With r2SCAN molecular dynamics, we obtain for the recoil ejection of N from the surface of bare β-Si3N4(10-10) (kick along the outward normal to the N atom, which has 2 N-Si bonds to the surface and is outermost, 1.32 nm² cell at 0 K) (remark: not checked against measurements) a threshold recoil energy of 9.72 eV and a ratio of the recoil energy threshold to the removal energy with atoms held fixed of 1.23.
With r2SCAN molecular dynamics, we obtain for the recoil ejection of Si(NH2) from the surface of Si(100)-(2×1), with one NH2 and one H on each dimer, and every NH2 on the same side of the row (whole Si(NH2) group kicked along the outward surface normal, 3 Si–Si bonds to the surface, group's Si atom 2.25 Å below the topmost atom, 1.18 nm² cell, 0 K) (remark: this method missed its lab check on differences between elements' cohesive energies; the threshold for a recoil of one of its atoms alone could be quite different) a threshold recoil energy of 8.28 eV and a ratio of the recoil energy threshold to the removal energy with atoms held fixed of 1.34.